First-principles data

bare W(110), one impact of a neutral 50 eV Ar atom, incident at 30° from the normal, on a line that passes 0.55 Å from W at the top and 0.63 Å from W 2.1 Å below the top, slab at 0 K, at the moment of the greatest force on the projectile | r²SCAN molecular dynamics (remark: one trajectory, not a mean) | F_projectile: 128.3 eV/Å | internuclear distance between the projectile and the closest W atom: 1.38 Å | depth of the projectile relative to the highest host atom (positive below, negative above): -1.23 Å | kinetic energy (KE) of the impinging particle: 11.46 eV
F-bearing amorphous SiO2, rearranged, one impact of a neutral 5 eV F atom, incidence along the surface normal, lateral distance 0.56 Å to the F atom 1.4 Å below the top and 0.92 Å to the Si atom 2.3 Å below the top, slab temperature 0 K, at peak projectile force | r²SCAN molecular dynamics (remark: one trajectory, not a mean; a learned potential made the glass) | F_projectile: 11.9 eV/Å | internuclear distance between the projectile and the closest F atom: 1.49 Å | depth of the projectile relative to the highest host atom (positive below, negative above): 0.11 Å | kinetic energy (KE) of the impinging particle: 1.99 eV